Computed values

Crystal & Method & Remark & 298 K activation enthalpy for the singlet channel measured from the separated-reactant asymptote [kJ mol⁻¹] \\
\hline
ligand redistribution SiHCl$_2$CH$_3$(g) + Al(CH$_3$)$_3$(g) → SiCl$_2$(CH$_3$)$_2$(g) + AlH(CH$_3$)$_2$(g) & PBE0-D3(BJ)//ωB97X-D3(BJ) & not checked against measurements & 66.2 \\